DFT results

Ca2SeTe [No. 187] | PBEsol | theoretical direct band gap: 2.372 eV
YInGe2O7 [No. 5], +2% biaxial strain in the (001) plane | HISS | theoretical direct band gap: 5.595 eV
Hf2MoIn [No. 123] | PBEsol | Debye characteristic temperature from elastic data: 273.5 K
Ag2Ga2S3Te [P3m1], at 1 GPa | rVV10 | average volume per atom: 24.2 Å³/atom
SrCaNCl [No. 166] | LDA | mh* (harmonic average over directions): 2.370 mₑ
Sc5YN6 [No. 164] | PBEsol | electronic DOS in a window of about ±0.4 eV centered on the Fermi energy: 0.043 states/eV per atom
Y4ZrCu [No. 123] | LDA | ΔHf: -0.03 eV/atom
MgPbSSe [R3m] | LDA (remark: doubtful: it includes the strain energy of another functional's geometry) | ΔHf: -0.95 eV/atom